Crystal & System & Theory & Remark & Result \\
\hline
low-cristobalite SiO2(101) carrying 4.9 single (Q³) SiOH groups per 100 Å² & reaction O-H* + La(iPrCp)3 → O-La(iPrCp)2* + iPrCpH (first ligand exchange), 1.63 nm² cell & RPBE//r2SCAN+rVV10 & r2SCAN+rVV10 missed its lab check on barriers; the path ends above the lowest product, and the step's own rise may be far lower & effective activation barrier E_eff (maximum height of any state above any preceding state, desorption included) 1.21 eV \\
hydroxylated m-HfO2(-111) with 2.3 terminal and 2.3 bridging OH per nm² & reaction O-H* + GeCl4 → O-GeCl3* + HCl (first ligand exchange), 1.31 nm² cell & rev-vdW-DF2//r2SCAN+rVV10 & r2SCAN+rVV10 missed its lab check on barriers; other bonds change too; the path ends above the lowest product, and the step's own rise may be far lower; the saddle may be that of another motion & effective activation barrier E_eff (maximum height of any state above any preceding state, desorption included) 1.51 eV \\
amorphous Si2N2O with surface concentrations [NH2] = 1.7 nm⁻², [OH] = 3.4 nm⁻² and [NH] = 3.4 nm⁻² & etch step (*O)SiF3 + HCl(g) → *OH + SiClF3(g) (HCl breaking the last Si-O back bond; once the site has reacted with 2 HF; the site also has a dative bond to *NH2), at the Si that starts bonded to F at 1.64, F at 1.64, F at 1.67, N at 1.75 and O at 1.77 Å, whose 1.77 Å bond breaks, 1.18 nm² cell & RPBE//r2SCAN+rVV10 & r2SCAN+rVV10 missed its lab check on barriers; a higher saddle may lie on the way; a proton is already shared or passed in the adsorbed state; includes a rearrangement after desorption; its edge-sharing tetrahedra may be unusually reactive; one patch of a glass that a learned potential made; one site of one small amorphous model; other bonds change too; the reference surface relaxed to a lower form; the surface is metastable, as it has a lower form & ΔE_overall (maximum of later-state minus earlier-state energy, incl. desorption) 2.96 eV \\
outward diffusion of N at the stepped Ir(211) surface & the most weakly bound atom of an adsorbed layer of 9.6 N atoms/nm² (7 per cell), with the others left on the surface, from its most stable site 2.15 to 4.3 Å deep to that up to 2.15 Å deep & RPBE on rescaled rev-vdW-DF2 geometries & not checked against measurements & Ea (overall, without ZPE) 1.32 eV \\
hydroxylated wurtzite ZnO(10-10) with 3.0 singly coordinated (terminal) OH, 3.0 bridging OH and 3.0 H2O per nm² & reaction O-H* + BCl3 → O-BCl2* + HCl (first ligand exchange), 1.34 nm² cell & r2SCAN+rVV10 & this method missed its lab check on barriers; other bonds change too; the path ends above the lowest product, and the step's own rise may be far lower; the products lie above the transition state; the saddle covers only part of the step & ΔE‡_overall, largest rise from any state to a subsequent one, desorption step included 1.15 eV \\
inward diffusion of C at the Al-terminated γ-TiAl(110) surface & indices of the four-atom cell, 1.5 C atoms/nm², from its most stable site up to 2.15 Å deep to that 2.15 to 5 Å deep & r2SCAN+rVV10 on rescaled rev-vdW-DF2 geometries & not checked against measurements; the slab may have a lower magnetic state; a whole plane shifted sideways, so it may depend on the slab's size & Ea (overall, without ZPE) 2.69 eV \\
H diffusing outward at the Pt(111) surface & the most weakly bound atom of an adsorbed layer of 10.6 H atoms/nm² (5 per cell), with the others left on the surface, from its most stable site 2.15 to 4.3 Å deep to that up to 2.15 Å deep & BEEF-vdW on rescaled rev-vdW-DF2 geometries & not checked against measurements & Ea (overall, without ZPE) 0.06 eV \\
clean RuO2(110) & etch step *OH + *OH → *O + H2O(g) (H2O forming from OH and a neighbouring OH; once the site has reacted with 2 HBr), 1.18 nm² cell & RPBE//r2SCAN+rVV10 & not checked against measurements; a better way to the gas may need less; its electronic state is in doubt; r2SCAN+rVV10's magnetism here may be an artefact; the initial surface may have a lower form & max_(i<j) (Ej − Ei) along the reaction path, including desorption 1.92 eV \\
outward migration of H at the FM Ni(100) surface & 1.8 H atoms/nm², from its most stable site 2.15 to 4.3 Å deep to that up to 2.15 Å deep & rev-vdW-DF2 & this method missed its lab check & Ea (overall, without ZPE) 0.45 eV; ΔE_ZPE (transition state minus initial state) 0.05 eV; kinetic prefactor (300 °C) 8.1e+12 s⁻¹ \\
(0001)-oriented 4H-SiC in which every outermost silicon atom carries one hydrogen atom & etch step (*C)3Si• + XeF2(g) → (*C)3SiF + XeF(g) (the dangling bond taking F from XeF2), 0.98 nm² cell & HSE06-D3(BJ)//r2SCAN+rVV10 & this method missed its lab check on barriers; no saddle was found; on the hexagonally stacked one of this polytype's two terraces; semilocal DFT tends to lower or remove radicals' barriers & ΔE_overall (maximum of later-state minus earlier-state energy, incl. desorption) 0.19 eV \\
near-surface C diffusion into the Sc-terminated ScSi(010) slab & axes c < a < b, 1.7 C atoms/nm², from its most stable site up to 2.15 Å deep to that 2.15 to 4.3 Å deep & r2SCAN+rVV10 on rescaled rev-vdW-DF2 geometries & not checked against measurements; a host atom moved far off its site & Ea (overall, without ZPE) 1.65 eV \\
GaF3(01-12) at its fivefold site & ligand transfer F* + Ga(CH3)3 → CH3* + GaF(CH3)2, which hands CH3 to a top Ga atom (originally bonded to 5 F), 2.01 nm² cell & rev-vdW-DF2//r2SCAN+rVV10 & r2SCAN+rVV10 missed its lab check on barriers; a more strongly bound state lies off this path; no saddle was found & max_(i<j) (Ej − Ei) along the reaction path, including desorption 1.89 eV \\
amorphous HfF4 (a-HfF4) & ligand transfer F* + BBr3 → Br* + BFBr2, which hands Br to a top Hf atom (originally bonded to 6 F), 1.39 nm² cell & RPBE//r2SCAN+rVV10 & r2SCAN+rVV10 missed its lab check on barriers; a more strongly bound state lies off this path; one site of one small amorphous model & max_(i<j) (Ej − Ei) along the reaction path, including desorption 0.63 eV \\
fluorinated monoclinic ZrO2(-111) surface at a F coverage of 18.0 nm⁻² & ligand transfer F* + SiCl(CH3)3 → Cl* + SiF(CH3)3, which hands Cl to a top Zr atom (originally bonded to 5 F and 3 O), 1.33 nm² cell & HSE06-D3(BJ)//r2SCAN+rVV10 & r2SCAN+rVV10 missed its lab check on barriers; a lower path may exist; other bonds change too; the product has a lower form; the starting site has a lower form; the surface is metastable, as it has a lower form & max_(i<j) (Ej − Ei) along the reaction path, including desorption 1.45 eV \\
Ge(001)-(2×1):H surface, apart from the reacting sites & reaction B2H6(g) → BH3* + BH3(g) (dissociative adsorption; one BH3 stays on the Ge atom) at the two atoms of one dimer (bare Ge and bare P), 2.56 nm² cell & RPBE//r2SCAN+rVV10 & r2SCAN+rVV10 missed its lab check on barriers; a lower path may exist; no saddle was found; the path ends above the lowest product, and the step's own rise may be far lower & ΔE‡_overall, largest rise from any state to a subsequent one, desorption step included 1.38 eV \\
α-AlF3(01-12) with a single AlF3 ad-unit & ligand transfer F* + SiI(CH3)3 → I* + SiF(CH3)3, which hands I to the added Al atom (originally bonded to 5 F), 1.92 nm² cell & RPBE//r2SCAN+rVV10 & r2SCAN+rVV10 missed its lab check on barriers; a higher saddle may lie on the way; a lower path may exist; the barrier may be largely the molecule's release from another site; the product has a lower form & max_(i<j) (Ej − Ei) along the reaction path, including desorption 1.97 eV \\